Simulation summary

At the r2SCAN+rVV10 and r2SCAN level, Sr3SnSe4 (#25) shows a maximum longitudinal piezoelectric stress coefficient of 0.96 C m⁻², a largest longitudinal piezoelectric modulus d of 10.5 pC/N, a max. shear d coefficient of 23.3 pC/N, a hydrostatic piezoelectric strain coefficient (magnitude) of 6.4 pC/N, a maximum longitudinal piezoelectric voltage coefficient of 61.3 mV m/N and a largest squared electromechanical coupling coefficient for thickness vibration of 3.6 %.

At the r2SCAN meta-GGA level, wurtzite-derived cadmium germanium nitride shows a maximum longitudinal piezoelectric stress coefficient of 0.86 C m⁻², a largest longitudinal piezoelectric modulus d of 4.5 pC/N, a max. shear d coefficient of 7.1 pC/N, a hydrostatic piezoelectric strain coefficient (magnitude) of 0.4 pC/N, a maximum longitudinal piezoelectric voltage coefficient of 40.6 mV m/N and a largest squared electromechanical coupling coefficient for thickness vibration of 2.3 %.

According to r2SCAN+rVV10 and r2SCAN, BaAgAs (P-6m2) has a maximum longitudinal piezoelectric stress coefficient of 0.04 C m⁻², a largest longitudinal piezoelectric modulus d of 0.5 pC/N, a max. shear d coefficient of 1.0 pC/N, a hydrostatic piezoelectric strain coefficient (magnitude) of 0.0 pC/N, a maximum longitudinal piezoelectric voltage coefficient of 2.6 mV m/N and a largest squared electromechanical coupling coefficient for thickness vibration of 0.0 %.

According to r2SCAN and HSE06, BaRhSbO6 (P312) has a maximum longitudinal piezoelectric stress coefficient of 0.23 C m⁻², a largest longitudinal piezoelectric modulus d of 3.1 pC/N, a max. shear d coefficient of 6.6 pC/N, a hydrostatic piezoelectric strain coefficient (magnitude) of 0.0 pC/N, a maximum longitudinal piezoelectric voltage coefficient of 23.2 mV m/N and a largest squared electromechanical coupling coefficient for thickness vibration of 0.2 %.

At the r2SCAN meta-GGA level, BiMg2InO6 (#146) shows a maximum longitudinal piezoelectric stress coefficient of 0.78 C m⁻², a largest longitudinal piezoelectric modulus d of 3.2 pC/N, a max. shear d coefficient of 3.2 pC/N, a hydrostatic piezoelectric strain coefficient (magnitude) of 3.8 pC/N, a maximum longitudinal piezoelectric voltage coefficient of 25.5 mV m/N and a largest squared electromechanical coupling coefficient for thickness vibration of 2.1 %.

At the r2SCAN meta-GGA level, Y2AgBiO6 (#146) shows a maximum longitudinal piezoelectric stress coefficient of 1.46 C m⁻², a largest longitudinal piezoelectric modulus d of 13.3 pC/N, a max. shear d coefficient of 11.1 pC/N, a hydrostatic piezoelectric strain coefficient (magnitude) of 13.4 pC/N, a maximum longitudinal piezoelectric voltage coefficient of 78.8 mV m/N and a largest squared electromechanical coupling coefficient for thickness vibration of 11.5 %.

At the r2SCAN+rVV10 and r2SCAN level, KCu2NbSe4 (#40) shows a maximum longitudinal piezoelectric stress coefficient of 0.27 C m⁻², a hydrostatic piezoelectric strain coefficient (magnitude) of 1.7 pC/N, a maximum longitudinal piezoelectric voltage coefficient of 108 mV m/N and a thin-film piezo coefficient e31f (max.) of 0.43 C m⁻².

At the r2SCAN+rVV10 and r2SCAN level, Al2TeSe2 (#109) shows a maximum longitudinal piezoelectric stress coefficient of 0.10 C m⁻², a largest longitudinal piezoelectric modulus d of 1.9 pC/N, a max. shear d coefficient of 3.8 pC/N, a hydrostatic piezoelectric strain coefficient (magnitude) of 1.6 pC/N, a maximum longitudinal piezoelectric voltage coefficient of 31.8 mV m/N and a largest squared electromechanical coupling coefficient for thickness vibration of 0.3 %.

According to r2SCAN meta-GGA, chalcopyrite CuBSe2 has a maximum longitudinal piezoelectric stress coefficient of 0.12 C m⁻², a largest longitudinal piezoelectric modulus d of 0.8 pC/N, a max. shear d coefficient of 3.3 pC/N, a hydrostatic piezoelectric strain coefficient (magnitude) of 0.0 pC/N, a maximum longitudinal piezoelectric voltage coefficient of 9.6 mV m/N and a largest squared electromechanical coupling coefficient for thickness vibration of 0.1 %.

At the r2SCAN meta-GGA level, BaMgTe2O7 (#40) shows a maximum longitudinal piezoelectric stress coefficient of 0.86 C m⁻², a largest longitudinal piezoelectric modulus d of 4.1 pC/N, a max. shear d coefficient of 4.7 pC/N, a hydrostatic piezoelectric strain coefficient (magnitude) of 1.4 pC/N, a maximum longitudinal piezoelectric voltage coefficient of 23.9 mV m/N and a largest squared electromechanical coupling coefficient for thickness vibration of 1.8 %.

At the r2SCAN+rVV10 and r2SCAN level, CaLa2Te4 (#122) shows a maximum longitudinal piezoelectric stress coefficient of 0.32 C m⁻², a largest longitudinal piezoelectric modulus d of 7.4 pC/N, a max. shear d coefficient of 14.1 pC/N, a hydrostatic piezoelectric strain coefficient (magnitude) of 0.0 pC/N, a maximum longitudinal piezoelectric voltage coefficient of 38.7 mV m/N and a largest squared electromechanical coupling coefficient for thickness vibration of 0.7 %.

At the r2SCAN+U and HSE06 level, Ca2V3O8 (P63) shows a maximum longitudinal piezoelectric stress coefficient of 0.52 C m⁻², a largest longitudinal piezoelectric modulus d of 9.6 pC/N, a max. shear d coefficient of 76.0 pC/N, a hydrostatic piezoelectric strain coefficient (magnitude) of 2.6 pC/N, a maximum longitudinal piezoelectric voltage coefficient of 28.1 mV m/N and a largest squared electromechanical coupling coefficient for thickness vibration of 0.7 %.